DFT results

r2SCAN meta-GGA run on As4 Be1 Cd1 Si2 [I-4] finished: computed band gap Eg = 1.44 eV
HSE06 hybrid DFT run on C1 S1 Y2 (01-12) surface [R-3m], top layer Y, then CS, from the bulk band edges (remark: The ionisation energy lies outside the usual range, so it may be wrong) finished: E_vac − E_CBM = 1.41 eV